We ran r2SCAN on HSE06 geometries on a pair made of a substitutional beryllium impurity at the gallium site and a substitutional magnesium impurity at the gallium site in wurtzite gallium nitride [P63mc] (charge -1, spin 1/2, about C1 symmetry, nucleus: Ga with 4 N at 1.93 to 1.97 Å, 1.97 Å from the atom with the most spin) (remark: the isotropic part lacks core polarization; in a test radical the isotropic part was over 25% off the all-electron value) and found that its Fermi contact term for ⁶⁹Ga is -94.1 MHz and its dipolar hyperfine coupling T(⁶⁹Ga) (A∥ = A_iso + 2T) is 1.96 MHz.

When an iron interstitial in zinc-blende gallium arsenide [F-43m] (charge +2, spin 2, about C3v symmetry, nucleus: Ga with 4 As at 2.43 to 2.55 Å, 5.02 Å from the atom with the most spin, mean of 3 alike) is calculated with HSE06 (remark: the isotropic part lacks core polarization), the Fermi contact term for ⁶⁹Ga is 3.34 MHz and the dipolar hyperfine coupling T(⁶⁹Ga) (A∥ = A_iso + 2T) is 1.70 MHz.

When a pair made of a substitutional iron impurity at the gallium site and a substitutional zinc impurity at the gallium site in beta-gallium oxide [C2/m] (charge +1, spin 3/2, on the Ga site with 4 O at a mean 1.84 Å and the Ga site with 6 O at a mean 2.00 Å, about C1 symmetry, nucleus: Ga with 6 O at 1.91 to 2.16 Å, 3.09 Å from the atom with the most spin) is calculated with PBEsol on HSE06 geometries (remark: the ground state is unsure; the isotropic part lacks core polarization), the Fermi contact term for ⁶⁹Ga is 12.2 MHz and the dipolar hyperfine coupling T(⁶⁹Ga) (A∥ = A_iso + 2T) is 1.86 MHz.